Computed values

formula, system, theory, remark, result
hexagonal GaN, "diffusion of the Sc_Ga-Va_Ga complex, path: the lowest for long-range travel within one plane, charge -3", DFT (PBEsol), a rival form or path lies close; not checked against measurements, "migration volume (positive if pressure raises the barrier) -2.1 Å3; strain derivative of the migration barrier for biaxial strain in the (001) plane (tensile positive) 101 meV/%; lowest (signed) strain coefficient of the migration energy among orientations, under uniaxial tension along [100] -21 meV/%; largest (most positive) strain coefficient of the migration energy among orientations, under uniaxial tension along [100] 131 meV/%"
"free-standing ZrO2 slab (parent phase: monoclinic P21/c, orientation: (-111), cation layers: 5)", H2O coverage of 6 per 44 Å² on each side, LDA on r2SCAN+rVV10 geometries, not checked against measurements, E_form from bulk monoclinic P21/c and free molecular H2O at 0 K -417.3 meV per cation